Calculated properties

* Ge<sub>2</sub>Mg<sub>5</sub>Sn<sub>2</sub> [Cmce, no. 64]: r2SCAN absorption cross section per unit volume of a small sphere in water from 400 to 700 nm 9.8 μm²/μm³, absorption cross section per unit volume of a small sphere in water from 700 to 1350 nm 3.5 μm²/μm³
* HfNi<sub>2</sub>Pt [P4/mmm, no. 123]: r2SCAN absorption cross section per unit volume of a small sphere in water from 400 to 700 nm 7.5 μm²/μm³, absorption cross section per unit volume of a small sphere in water from 700 to 1350 nm 1.6 μm²/μm³